When a sheet of GaSe is calculated with r2SCAN, the E_vac − E_VBM is 6.0 eV.